formula	symmetry	system	functional	atomic volume [Å³/atom]
PtGe$_{3}$Se$_{3}$Te	P4/mmm, No. 123	-	PBEsol	20.9
Al2AsN	P4/mmm	-1.5% uniaxial strain along [100]	r²SCAN	13.4
FeIr$_{2}$NbO$_{8}$	Imm2, No. 44	-	MACE-MPA-0 (machine-learned potential)	11.4
Sn$_{7}$Si	Cm, No. 8	-1.5% biaxial strain in the (001) plane	PBEsol	32.1
NaLiS$_{2}$	P6$_{3}$/mmc, No. 194	-	SevenNet-l3i5+D3(BJ) (machine-learned potential)	18.4
strontium iron niobate	P4/mmm, No. 123	-	MACE-MPA-0 (machine-learned potential)	13.2
Ga$_{2}$InB$_{3}$P$_{6}$	P3m1, No. 156	-	rev-vdW-DF2	16.7
AuCoIn	P6$_{3}$/mmc, No. 194	-	PBEsol	15.7
TiAlO3	P63/mmc	-	SevenNet-0 (machine-learned potential)	10.6
AuInS$_{2}$	P3m1, No. 156	-	PBE+D3(BJ)	24.6
Ga$_{4}$Al$_{2}$N$_{3}$P$_{3}$	P3m1, No. 156	at 3 GPa	PBEsol	15.0
MgZnF$_{4}$	I4$_{1}$/amd, No. 141	at 5 GPa	PBE	10.2